According to r2SCAN meta-GGA, the Ag7Cu3(110) surface [P4mm, #99] (8.0 Å film) has a surface energy of 1.12 J/m².

According to r2SCAN+SOC, Cd_Sb in Sc4BiSb2 [I-42d, #122] (1 in 8) (remark: doubtful: it includes the strain energy of another functional's geometry) has a substitution energy of 2.03 eV.

According to DFT (PBEsol), the BaIr2In5(100) surface [Immm, #71] (4.3 Å film) has a surface energy of 0.88 J/m².

At the HSE06 hybrid DFT level, Br_S (site 1 of 2) in Zn3S2Te [Cc, #9] (1 in 12) shows a calculated widest gap near the Fermi level of 2.385 eV and a calculated gap between filled and empty levels of 0.000 eV.

According to r2SCAN meta-GGA, the Co2AgCu(11-20) surface [R-3m, #166] (3.9 Å film) has a net magnetic moment of 0.96 μB per atom.

At the r2SCAN meta-GGA level, the In2AlP3(010) surface [Cm, #8] (6.1 Å film) shows a surface energy of 0.89 J/m².

According to HSE06 hybrid DFT, MnGa3 [P42/mnm, #136] has a net magnetic moment of 0.25 μB per atom.

At the r2SCAN meta-GGA level, a sheet of AgCoCl3 shows a lattice constant a of 3.760 Å, a lattice constant b of 6.350 Å and a height between the outermost atoms of 7.970 Å.

At the HSE06 hybrid DFT level, the (110) surface of HfRuCoAl [F-43m] (4.3 Å film) shows a work function of 4.21 eV.

At the DFT (PBEsol) level, Ga_Cu× in CaPtCuGa2 [I-4m2, #119] (25-atom cell) shows a density of states within about 0.4 eV of the Fermi level of 0.458 states/eV per atom.

According to rev-vdW-DF2, a (010) slab of iridium diphosphide (IrP2) [P21/c, #14] (11.6 Å film) (remark: doubtful: it includes the strain energy of another functional's geometry) has a surface energy of 2.07 J/m².

According to r2SCAN+rVV10, the ordered Sn0.25Si0.75(100) surface [Pmmn, #59] (12.1 Å film, hydrogen-capped) has a calculated smallest direct gap of 1.236 eV.